Calculated properties

HSEsol run on In2AlGa2As4Bi (C2221) (remark: doubtful: it includes the strain energy of another functional's geometry) finished: energy of mixing from In2Al3As4Bi and In2Ga3As4Bi in the I-4m2 structure = 8.844 meV/atom